DFT results

[r2SCAN] VCr2Ge (P42/mmc): unscreened Drude plasma energy = 3.24 eV, lowest-energy plasmon = 20.84 eV, total solar absorptance of an opaque surface = 40 %, luminous transmittance of a 10 nm thick film = 16 %, mean ε2 over 800–2500 nm (interband only, no Drude term) = 42
[r2SCAN] Li3BaMnN3 (R-3): average atomic basin volume of lithium from Bader analysis = 3.2 Å3, average atomic basin volume of barium from Bader analysis = 23.3 Å3, average atomic basin volume of manganese from Bader analysis = 11.7 Å3, average atomic basin volume of nitrogen from Bader analysis = 18.8 Å3
[r2SCAN] SrPdTl2 (Cmcm): maximum ρλ over the transport axes = 19.5 ×10⁻¹⁶ Ω m²
[r2SCAN] Mg3Au2Bi (P4/mmm): bulk modulus B_0 = 67 GPa